1. Ti₂CoCu₂ in I4/mmm: r2SCAN lattice constant a 3.070 Å, lattice constant c 13.85 Å, density 7.167 g/cm³, mean distance to the nearest neighbour 2.548 Å, mean distance from Ti to its 14 nearest neighbours 2.752 Å